Computed values

Q: What does DFT (PBEsol) give for the band of the symmetric N-H stretch of weakly hydrogen-bonded NH2 bonded to Si (one mode per cell) at the reacting site after the step N-H* + N-Hf(NH2)3* → (N)2Hf(NH2)2* + NH3 (earlier: HfCl4 binds at N-H and loses Cl as HCl, then NH3 replaces the grafted group's Cl with NH2, releasing HCl (three times)) on β-Si3N4(0001) covered with NH2 (6.0 nm⁻²) and NH (6.0 nm⁻²) (in-plane cell area of 1.5 nm²) (remark: not checked against measurements; the product may have lower forms; rough, from few k-points)?
A: The IR intensity per cell summed over both in-plane directions is 150 km/mol.

Q: What does r2SCAN+rVV10 give for the band of the bend of GeH bonded to three Si (2 modes per cell) at the reacting site after the step SnH4(g) → SnH3* + H* (at neighbouring atoms of two dimers in one row (bare Ge and bare Ge)) on clean Si(001)-2×1 (2.4 nm² cell) (remark: not checked against measurements; the product may have lower forms)?
A: The absolute IR intensity A per cell (E-field perpendicular to the surface) is 0.4 km/mol.

Task: estimate the r2SCAN+rVV10 result for the band of the antisymmetric Si-O stretch of O bonded to Mg and two Si (mixed with the bend of OH bonded to Si; 2 modes per cell) at the reacting site before the step Mg-O-H* + Hf(NMe2)4 → Mg-O-Hf(NMe2)3* + HNMe2 (earlier: MgCp2 binds at O-H and loses Cp as CpH, then H2O replaces the grafted group's Cp with OH, releasing CpH) on α-cristobalite SiO2(101) surface with 4.9 single silanol groups per nm² (in-plane cell area of 1.6 nm²) (remark: not checked against measurements; other bonds also changed, which the equation doesn't show).
Answer: absolute IR intensity A per cell (E-field perpendicular to the surface) 30 km/mol

Task: estimate the r2SCAN+rVV10 result for the band of the bend of OH bonded to Ga and In (the 4th highest in wavenumber of 4 such; one mode per cell) at the reacting site before the step O-H* + WF6 → O-WF5* + HF on amorphous InGaZnO4 with 6.9 OH per nm² (1.2 nm² cell) (remark: not checked against measurements; one small patch, and a learned potential made the glass; less sure, as it couples to atoms that were held).
Answer: absolute IR intensity A per cell (E-field perpendicular to the surface) 19 km/mol

Q: What does DFT (PBEsol) give for the band of the symmetric Ru-C stretch of CH bonded to two C and Ru (mixed with the skeletal bend at CH bonded to two C and Ru; one mode per cell) at the reacting site before the step C5H5* → C5H4* + H* (earlier: Cp is adsorbed alone) on pristine Ru(0001) (in-plane cell area of 1.0 nm²) (remark: not checked against measurements)?
A: The absolute IR intensity A per cell (E-field perpendicular to the surface) is 0.2 km/mol.